Calculated properties

At the r2SCAN + T-matrix and Boltzmann transport level, Sb on Zn's site in ZnInGaO4 in R3m (ordered model, charge +3, no free-carrier scattering, averaged over directions) (remark: this method missed its lab check on dopants that give free carriers; the defect's scattering is probably a little low; the real, disordered material conducts heat much less well) shows a lattice thermal conductivity at 300 K for a defect concentration of 1 × 10¹⁷ cm⁻³ of 24.8 W m-1 K-1, a lattice thermal conductivity at 300 K for a defect concentration of 1 × 10¹⁸ cm⁻³ of 24.6 W m-1 K-1, a lattice thermal conductivity at 300 K for a defect concentration of 1 × 10¹⁹ cm⁻³ of 23.5 W m-1 K-1, a lattice thermal conductivity (LTC) with 1 × 10^20 defects/cm^3 at T = 300 K of 18.1 W m-1 K-1 and a kL (300 K, defect conc. 1e21 cm⁻³) of 9.74 W m-1 K-1.
According to HSE06 on r2SCAN+rVV10 geometries, a free-standing (-101) film of 8 cation layers cut from monoclinic (P21/c) HfO2 (with 1 HF taken up on each face per 35 Å² cell) (remark: not checked against measurements; sensitive to the arrangement of H; the k-mesh can miss a band edge) has an electron affinity measured from the bulk EC to the mean of the two surface vacuum levels of 2.80 eV.